{"formula": "CaNiRuSi2", "sg": "No. 119", "case": "Na_Ca, 1 in 5", "xc": "HSE", "density of states within about 0.4 eV of the Fermi energy [states/eV per atom]": 0.281}
{"formula": "spinel CdIn2Se4", "sg": "Fd-3m", "case": "neutral In-on-Cd antisite, 28-atom cell, from the pure elements", "xc": "GGA-PBEsol", "formation energy E_f [eV]": 0.48}
{"formula": "KNa2P", "case": "slab model of the (110) surface, about 8 Å thick (on the ordered crystal's own axes)", "xc": "DFT-LDA", "ionization energy [eV]": 2.68}
{"formula": "AuLaYZn", "sg": "No. 99", "case": "(110) surface plane, 5.1 Å film", "xc": "HSE", "remark": "doubtful", "density of states within about 0.2 eV of the Fermi energy [states/eV per atom]": 0.852}